Mn2Cu2GeSb (space group Pmm2)
functional: PBEsol
volume: 14.7 Å³/atom

Y3TiO6 (space group P-62m)
functional: HSE03
calculated band gap: 0.00 eV